First-principles data

Formula  Symmetry  Functional  Formation enthalpy [eV atom⁻¹]
W3Ta  P4/mmm, #123  PET-MAD-S 1.6 (machine-learned potential)  -0.07
Hf5AlC2  P-6m2  PET-OMAD-S (machine-learned potential)  -0.62
SrCaMgAs2  Cmc21  mBEEF  -1.22
SnCuSb  P3m1, #156  PBEsol  0.05